First-principles data

Mg2In2Ga15 intermetallic (space group R-3m, #166) was studied in r2SCAN, where its cell volume per atom equals 20 Å³ per atom.